Calculated properties

We ran DFT-PBE on TaGaB4 (Pmmm) and found that its lowest zone-center optical phonon frequency (negative if imaginary) is 28.88 cm⁻¹. When YAlN2 (C2) is calculated with PET-OMat-S (machine-learned potential), the lowest zone-center optical phonon frequency (negative if imaginary) is -207.3 cm⁻¹. When Cs2GeSnCl6 (P4/mmm) is calculated with PET-OMAD-S (machine-learned potential), the lowest zone-center optical phonon frequency (negative if imaginary) is -130.4 cm⁻¹. We ran PET-OMAD-S+D3(BJ) (machine-learned potential) on trigonal BaAlSiH (P3m1, trigonal) (under biaxial strain of +1% in the (10$\bar{1}$0) plane) and found that its lowest zone-center optical phonon frequency (negative if imaginary) is 148.8 cm⁻¹. We ran PET-OMat-S+D3(BJ) (machine-learned potential) on Al4AsSb3 (R3m) (+3% biaxial strain in the (0001) plane, other dimensions held) and found that its lowest zone-center optical phonon frequency (negative if imaginary) is 42.33 cm⁻¹. When orthorhombic ordered Ta$_{0.5}$Nb$_{0.5}$O$_2$ (Cmmm, orthorhombic) is calculated with SevenNet-0 (machine-learned potential), the lowest zone-center optical phonon frequency (negative if imaginary) is 65.52 cm⁻¹. We ran MACE-MPA-0 (machine-learned potential) on tetragonal Ga$_2$AlP$_3$ (I$\bar{4}$m2, tetragonal) and found that its lowest zone-center optical phonon frequency (negative if imaginary) is 91.12 cm⁻¹. We ran DFT (LDA) on CuAu-ordered In$_{0.5}$Ga$_{0.5}$Sb (under biaxial strain of +2% in the (001) plane) and found that its lowest zone-center optical phonon frequency (negative if imaginary) is 41.88 cm⁻¹. We ran r2SCAN+D3(BJ)-ATM on GaS (P63mc) and found that its lowest zone-center optical phonon frequency (negative if imaginary) is 14.64 cm⁻¹, its average high-frequency dielectric constant is 5.822 and its static refractive index n(0) averaged over directions is 2.413. As measured, GaS (P63/mmc) has a refractive index of 2.715 (at 633 nm). As measured, GaS (hexagonal, P63/mmc) has an electronic permittivity of 5.3 (along c). When cubic Hg$_2$AuBi (F$\bar{4}$3m, cubic) is calculated with PET-OMat-S (machine-learned potential), the lowest zone-center optical phonon frequency (negative if imaginary) is 32.83 cm⁻¹. We ran DFT-PBEsol on cubic Sr$_2$GaVO$_6$ (Fm$\bar{3}$m, cubic) and found that its lowest zone-center optical phonon frequency (negative if imaginary) is -27.25 cm⁻¹, its average high-frequency dielectric constant is 6.343, its static refractive index n(0) averaged over directions is 2.519 and its birefringence Δn (n$_e$ − n$_o$) is 0.000. We ran PET-OMAD-S (machine-learned potential) on cubic HfNb$_3$C$_4$ (P$\bar{4}$3m, cubic) and found that its lowest zone-center optical phonon frequency (negative if imaginary) is 127.1 cm⁻¹.